Simulation summary

r²SCAN+rVV10 run on Cu(NH₃)Cl (space group I2₁3) finished: average volume of copper atoms by Bader partitioning = 16.5 Å³, average volume of nitrogen atoms by Bader partitioning = 14.6 Å³, average volume of hydrogen atoms by Bader partitioning = 3.4 Å³, average volume of chlorine atoms by Bader partitioning = 29.3 Å³
r2SCAN run on TiFe6Si5 (space group Immm) finished: mean Bader effective charge Q_B of Ti = 1.35 e, mean Bader effective charge Q_B of Fe = -0.53 e, mean Bader effective charge Q_B of Si = 0.36 e